Calculated properties

Task: estimate the r2SCAN+rVV10//rev-vdW-DF2 result for TaBr dissociation (TaBr* → Ta* + Br*) on Al3Ta(110), Al terminated, at a Ta precoverage of 17.9 per nm² (1.4 nm² surface supercell) (remark: the same calculation in rev-vdW-DF2 missed its lab check on clean surfaces' barriers).
Answer: ETS − EIS, with the adsorbed reactant as initial state 0.11 eV, reverse reaction barrier with respect to separately adsorbed products 0.33 eV and transition-state destabilisation relative to the clean surface, both energies referenced to the gas (positive = less stable) -3.61 eV

Task: estimate the optB88-vdW//rev-vdW-DF2 result for the splitting of surface-bound Al(N(CH3)2)F into adsorbed Al(N(CH3)2) and one fluorine adatom on a NiAl(100) slab terminated by aluminum (remark: this method puts whole depositions too far uphill).
Answer: energy change of the surface reaction, each species adsorbed on its own 0.02 eV